Relaxed structures from a DFT study of these cases:
- a (110) superlattice of perovskite SrTiO3 and SrHfO3; 3 and 1 cation planes in turn, stress-free
- perovskite SrHfO3; stress-free

They can include metastable forms, forms that only their symmetry keeps from distorting, and reference structures, such as a clean host or a free molecule. Many lattices were held, and may come from another functional. Learned potentials proposed many of the starting structures, and made any amorphous part.

A crystal, started in the perovskite structure (4 Hf, 48 O, 16 Sr and 12 Ti atoms), loosely relaxed in PBEsol with the lattice free:
80
Lattice="0.0001 -0.0016 7.9192 7.8389 7.922 -0.0015 -7.823 7.906 -0.0017" pbc="T T T"
O 1.766 1.961 0.039
O -1.633 2.115 0.036
O 5.458 5.809 0.01
O -2.147 5.913 0.042
O -5.543 6.07 0.049
Sr -0.091 7.83 -0.002
O 1.544 9.765 0.009
Sr -0.009 11.872 0.022
O 2.166 5.96 0.07
O 3.987 9.963 1.631
O 0.076 13.924 1.649
Ti -1.934 2.026 1.841
O -0.015 5.952 1.811
O -3.929 9.91 1.767
Ti 1.945 1.99 1.914
Ti -1.97 5.938 1.913
Ti 1.955 5.914 1.921
Ti -5.841 5.986 1.856
O -1.974 7.898 1.934
O 5.817 8.012 1.895
O 1.915 11.968 1.905
O 1.933 3.941 1.975
Hf 5.866 5.953 1.986
Hf 1.962 9.905 1.984
O -1.943 3.986 2.065
O 1.999 7.847 2.133
O -5.846 7.941 2.076
Ti -1.989 9.857 2.107
O -1.908 11.799 2.087
O 0.01 1.971 2.214
O -3.897 5.935 2.231
O -0.07 9.857 2.326
O 3.839 5.897 2.37
Sr 0.081 0.099 3.917
Sr -0.037 3.926 3.895
Sr -3.832 4.053 3.921
Sr -0.065 7.828 3.94
Sr 3.924 7.932 3.94
O -2.284 9.769 3.936
O 1.624 5.816 4.009
O -1.773 5.967 4
Sr -3.948 7.879 3.951
O -5.688 9.923 3.997
O 5.664 9.89 4.015
O 2.37 10.041 3.97
Sr -3.975 11.78 3.956
Sr 0.012 11.885 3.954
O 1.752 13.843 4.029
O -1.54 13.995 3.969
O 3.843 5.916 5.61
O -0.071 9.86 5.568
O 0.008 1.989 5.756
O -3.906 5.933 5.768
Ti 1.923 5.903 5.816
O -1.926 11.797 5.811
Ti -1.961 2.016 5.866
Ti 1.958 1.987 5.873
O -1.955 3.985 5.926
Ti -1.949 5.942 5.872
Hf 5.876 5.948 5.946
Ti -5.875 5.963 5.881
O 1.985 7.841 5.863
O -5.869 7.94 5.931
Hf 1.957 9.9 5.945
O 1.948 3.945 6.033
O -1.969 7.893 5.994
Ti -1.954 9.868 5.999
O 5.853 8.006 6.087
O -3.929 9.897 6.145
O 1.933 11.956 6.096
O -0.022 5.948 6.191
O 3.99 9.932 6.31
O 0.08 13.881 6.329
Sr 0.058 0.102 7.872
Sr 3.825 3.871 7.906
Sr 0.031 4 7.862
Sr -3.855 4.055 7.865
Sr 3.904 7.916 7.891
Sr -3.879 7.958 7.891
O -1.748 9.915 7.873

A crystal, started in the perovskite structure (HfSr4Ti3O12), relaxed in PBEsol with the lattice free:
{"group": "P2_1", "cell": {"a": 5.56, "b": 7.936, "c": 11.137, "beta": 90.63}, "sites": [["Hf", "2a", 0.4991, 0.7502, 0.5], ["O", "2a", 0.0281, 0.9925, 0.2634], ["O", "2a", 0.0289, 0.9952, 0.7782], ["O", "2a", 0.2328, 0.7565, 0.6274], ["O", "2a", 0.2355, 0.2347, 0.6275], ["O", "2a", 0.2455, 0.7024, 0.3676], ["O", "2a", 0.2487, 0.2938, 0.3669], ["O", "2a", 0.2501, 0.241, 0.1221], ["O", "2a", 0.2514, 0.7492, 0.1225], ["O", "2a", 0.2525, 0.2733, 0.8752], ["O", "2a", 0.2538, 0.7196, 0.8756], ["O", "2a", 0.461, 0.9992, 0.4666], ["O", "2a", 0.4773, 0.9948, 0.9871], ["Sr", "2a", 0.0007, 0.5092, 0.9958], ["Sr", "2a", 0.001, 0.5038, 0.5009], ["Sr", "2a", 0.4965, 0.0078, 0.7602], ["Sr", "2a", 0.4992, 0.5067, 0.7609], ["Ti", "2a", 0.0017, 0.268, 0.2452], ["Ti", "2a", 0.0038, 0.7602, 0.2478], ["Ti", "2a", 0.4986, 0.7607, 0.9994]]}

A crystal, started in the perovskite structure (HfSr4Ti3O12), relaxed in r2SCAN+rVV10 with the lattice free:
{"group": "P2_1", "cell": {"a": 5.568, "b": 7.941, "c": 11.156, "beta": 90.56}, "sites": [["Hf", "2a", 0.4993, 0.7503, 0.5], ["O", "2a", 0.0245, 0.993, 0.2623], ["O", "2a", 0.0249, 0.9954, 0.7764], ["O", "2a", 0.2355, 0.7574, 0.6283], ["O", "2a", 0.2373, 0.2356, 0.6283], ["O", "2a", 0.2444, 0.7063, 0.3683], ["O", "2a", 0.2466, 0.2899, 0.3678], ["O", "2a", 0.251, 0.2414, 0.1227], ["O", "2a", 0.2516, 0.2708, 0.8758], ["O", "2a", 0.2521, 0.7505, 0.1229], ["O", "2a", 0.253, 0.7227, 0.8761], ["O", "2a", 0.4651, 0.9994, 0.4688], ["O", "2a", 0.4807, 0.995, 0.9881], ["Sr", "2a", 0.0002, 0.5081, 0.9962], ["Sr", "2a", 0.0007, 0.5036, 0.5013], ["Sr", "2a", 0.4971, 0.0067, 0.7597], ["Sr", "2a", 0.4983, 0.506, 0.7603], ["Ti", "2a", 0.0015, 0.2671, 0.2454], ["Ti", "2a", 0.0034, 0.7596, 0.2477], ["Ti", "2a", 0.4989, 0.7602, 0.9995]]}

A crystal, started in the perovskite structure (HfSr4Ti3O12), relaxed in LDA with the lattice free:
{"group": "P2_1", "cell": {"a": 5.517, "b": 7.82, "c": 11.051, "beta": 90.78}, "sites": [["Hf", "2a", 0.4992, 0.7502, 0.4999], ["O", "2a", 0.0312, 0.9951, 0.2632], ["O", "2a", 0.0321, 0.9971, 0.7788], ["O", "2a", 0.2326, 0.7561, 0.6272], ["O", "2a", 0.2348, 0.2369, 0.6274], ["O", "2a", 0.2458, 0.6995, 0.3674], ["O", "2a", 0.2485, 0.2982, 0.367], ["O", "2a", 0.2509, 0.2438, 0.1224], ["O", "2a", 0.2519, 0.7493, 0.1226], ["O", "2a", 0.2521, 0.2759, 0.8754], ["O", "2a", 0.2531, 0.7194, 0.8758], ["O", "2a", 0.4544, 0.9995, 0.4641], ["O", "2a", 0.4744, 0.9971, 0.9873], ["Sr", "2a", 0.0003, 0.5068, 0.9958], ["Sr", "2a", 0.0012, 0.5029, 0.5017], ["Sr", "2a", 0.4955, 0.0058, 0.761], ["Sr", "2a", 0.4986, 0.505, 0.7614], ["Ti", "2a", 0.0025, 0.2655, 0.2456], ["Ti", "2a", 0.0044, 0.7574, 0.2476], ["Ti", "2a", 0.4989, 0.7575, 0.9996]]}
